Y3Rh8Ga (space group Cm), neutral Rh vacancy (site 1 of 4), 36-atom cell by HSE06 => D(E) averaged from about 0.4 eV below to about 0.4 eV above E_F 0.620 states/eV per atom
SnGe3 (space group R3m), neutral Sn interstitial, 32-atom cell by r2SCAN+rVV10 => D(E) averaged from about 0.4 eV below to about 0.4 eV above E_F 0.146 states/eV per atom
NiRuMoW (space group Pmmm), neutral antisite tungsten on the nickel sublattice, 32-atom cell by r2SCAN+rVV10 => D(E) averaged from about 0.4 eV below to about 0.4 eV above E_F 0.668 states/eV per atom
NbTa2B6 (space group P-31m) by BEEF-vdW => D(E) averaged from about 0.4 eV below to about 0.4 eV above E_F 0.332 states/eV per atom
La4NP2Bi (space group Cmcm) by mBEEF => D(E) averaged from about 0.4 eV below to about 0.4 eV above E_F 0.164 states/eV per atom
MnAl (space group Pm-3m), Hg substituting for Al, 1 in 16 by PBEsol => D(E) averaged from about 0.4 eV below to about 0.4 eV above E_F 0.962 states/eV per atom, spin polarisation in the vicinity of the Fermi level -69.72 %, net spin magnetization integrated over the cell 30.46 μ_B, maximum atom-resolved spin moment 1.976 μ_B
PdCoLa2C (space group P4/mmm), zinc replacing palladium, 1 in 6 by r2SCAN => D(E) averaged from about 0.4 eV below to about 0.4 eV above E_F 0.518 states/eV per atom
VRu2Zn (space group P4/mmm), neutral Zn vacancy, 32-atom cell by PBEsol => D(E) averaged from about 0.4 eV below to about 0.4 eV above E_F 0.791 states/eV per atom
AlGaAu2Ba (space group I-4m2), neutral antisite aluminum on the barium sublattice, 25-atom cell by PBEsol => D(E) averaged from about 0.4 eV below to about 0.4 eV above E_F 0.477 states/eV per atom
ordered Hf1.5Ti0.5CS (space group P3m1), nitrogen replacing carbon (next to 3 Hf and 3 Ti), 1 in 8 by PBEsol => D(E) averaged from about 0.4 eV below to about 0.4 eV above E_F 0.255 states/eV per atom
AuPt2Mg3 (space group P4/mmm), neutral antisite magnesium on the gold sublattice, 54-atom cell by PBEsol => D(E) averaged from about 0.4 eV below to about 0.4 eV above E_F 0.254 states/eV per atom
Ni4Pd3IrSi8 (space group Cm), neutral carbon in an interstitial position, 32-atom cell by AM05 => D(E) averaged from about 0.4 eV below to about 0.4 eV above E_F 0.309 states/eV per atom